Simulation summary

At the r²SCAN + SOC level, ScCo4Pd (space group F-43m, No. 216) shows a Sc orbital magnetic moment (spin quantization axis along a) of -0.011 Bohr magnetons, a Co orbital magnetic moment (spin quantization axis along a) of 0.079 Bohr magnetons and a Pd orbital magnetic moment (spin quantization axis along a) of 0.031 Bohr magnetons.